{"formula": "NbSi2", "sg": "#180", "case": "interstitial hydrogen (H_i) diffusion", "xc": "PBEsol on rescaled r2SCAN geometries", "remark": "not checked against measurements", "migration barrier for diffusion along [001] (without zero-point energy) [eV]": 0.49, "migration barrier for diffusion along [001] (with zero-point energy from r2SCAN) [eV]": 0.46}